Computed values

At the MACE-MPA-0 (machine-learned potential) level, Cd3 Mg1 O6 Zn2 (space group P3m1, trigonal) (P3m1 ordering, 0% unlike pairs) shows a formation energy of -1.51 eV per atom.
According to PET-OMat-S (machine-learned potential), As3 In8 N5 (space group Pm, monoclinic) has a formation energy of 0.08 eV per atom.